We ran HSE03 on a neutral Ga vacancy (site 2 of 3) in Ba2PdZn3Ga4 (space group P-4m2) (30-atom cell) and found that its density of states within about 0.4 eV of the Fermi level is 0.441 states/eV per atom.